DFT results

GaSeBr7 (Pc) by r2SCAN+D3(BJ) -> calculated band gap 2.41 eV
Sc4Rh8Zn2CdGa (I4/mmm) by r2SCAN meta-GGA -> volume 15.2 Å³ per atom
Ir2SnB2 (iridium tin boride) (I4/mmm) by OFR2 -> formation energy -0.11 eV per atom
caesium dichlorobromide (P63/mmc) by HSE06 hybrid DFT -> electron effective mass 1.30 electron masses